Calculated properties

Crystal  Symmetry  Theory  Result
orthorhombic NbTaAu3Ag3S8  C222  AM05  mixing enthalpy with respect to P-4m2 Ag6TaNbS8 and P-4m2 Au6TaNbS8 1.19 meV per atom
NaRhS2  P-3m1  PET-OMat-S (machine-learned potential)  elastic modulus C44 24.81 GPa; VRH Poisson's ratio 0.283; polycrystalline longitudinal sound velocity 5.119 km s⁻¹; transverse acoustic velocity vT in polycrystalline form 2.814 km s⁻¹; Debye characteristic temperature from elastic data 355.0 K